compound	case	functional	remark	result
OH-terminated m-ZrO2(-111) (4.5 bridging OH nm⁻²)	C atom (bonded to H and 2 N; C-N 1.33 to 1.35 Å) of intact adsorbed 1,2,4-triazole, coverage 0.75 per nm²	PBEsol ΔSCF on r²SCAN+rVV10 geometries	its lab check passed, but had no case like this	EB(C 1s) (adsorbate-free surface E_vac = 0, calibrated to one experimental line) 291.26 eV
bare Ru(0001)	C atom (bonded to 3 H and N; one of 4 alike) of intact adsorbed W(NtBu)2(NMe2)2, coverage 0.63 per nm²	RPBE ΔSCF on r²SCAN+rVV10 geometries	its lab check passed, but had no case like this; partly dissociated, with a bond stretched by over 18%; at best metastable, as a reacted form is lower	C 1s BE (vs. EF, one-point calibration to experiment) 285.25 eV
hydroxylated ZnO(10-10) surface of wurtzite with 3.0 terminal OH, 3.0 bridging OH and 3.0 H2O molecules per nm²	C atom (in C2H5Zn; bonded to 3 H and C) of the adsorbed product of the step O-H* + ZnEt2 → O-ZnEt* + C2H6, coverage 0.75 per nm²	PBEsol ΔSCF on r²SCAN+rVV10 geometries	its lab check passed, but had no case like this; the product may have lower forms	EB(C 1s) (adsorbate-free surface E_vac = 0, calibrated to one experimental line) 289.38 eV
clean AlN(10-10) slab	C atom (bonded to H and 2 C) of intact adsorbed hexafluoroacetylacetone (enol), coverage 1.08 per nm²	HSE06 ΔSCF on r²SCAN+rVV10 geometries	its lab check passed, but had no case like this; at best metastable, as a reacted form is lower	EB(C 1s) (adsorbate-free surface E_vac = 0, calibrated to one experimental line) 289.68 eV
OH-terminated m-HfO2(001) (7.6 bridging OH nm⁻²)	C atom (in C9H21O3Ti; bonded to 3 H and C; one of 6 alike) of the adsorbed product of the step O-H* + Ti(OiPr)4 → O-Ti(OiPr)3* + iPrOH, coverage 0.95 per nm²	PBEsol ΔSCF on r²SCAN+rVV10 geometries	its lab check passed, but had no case like this; the product may have lower forms	EB(C 1s) (adsorbate-free surface E_vac = 0, calibrated to one experimental line) 289.76 eV
bare Ti(0001)	C atom (in CO; bonded to O, and to 3 Ti of the surface) of reacted Mo(CO)6 (split into C4MoO4 (on Ti), C (on Ti), O (on Ti) and CO (on Ti)), coverage 0.84 per nm²	r²SCAN ΔSCF on r²SCAN+rVV10 geometries	its lab check passed, but had no case like this; other products may be lower	C 1s BE (vs. EF, one-point calibration to experiment) 283.62 eV
hydroxylated (0001) slab of hexagonal La2O3 (OH coverage: 10.0 nm⁻²)	C atom (in C7H12HfNO; bonded to H, 2 C and Hf; one of 5 alike) of the adsorbed product of the step O-Hf(C5H5)(NMe2)2* + H2O → O-Hf(C5H5)(NMe2)(OH)* + HNMe2 (earlier: HfCp(NMe2)3 binds at O-H and loses NMe2 as HNMe2), coverage 0.83 per nm²	PBEsol ΔSCF on r²SCAN+rVV10 geometries	its lab check passed, but had no case like this; one of several forms of this termination; the surface is metastable, as it has a lower form; the product may have lower forms; a little less sure, as it converged slowly	EB(C 1s) (adsorbate-free surface E_vac = 0, calibrated to one experimental line) 288.42 eV
clean Si(100)-p(2×2) surface with asymmetric dimers	C atom (bonded to H, 2 C and Pt; one of 2 alike) of intact adsorbed Pt(MeCp)Me3, coverage 0.85 per nm²	PBEsol ΔSCF on r²SCAN+rVV10 geometries	its lab check passed, but had no case like this; partly dissociated, with a bond stretched by over 18%; at best metastable, as a reacted form is lower	EB(C 1s) (adsorbate-free surface E_vac = 0, calibrated to one experimental line) 289.69 eV